Computed values

formula; symmetry; method; G [GPa]; Young's modulus E [GPa]
Rb2BaSnTe4; P21212; r²SCAN+rVV10; 7; 17
CrNiAs2; P-3m1, #164; r2SCAN meta-GGA; 58; 148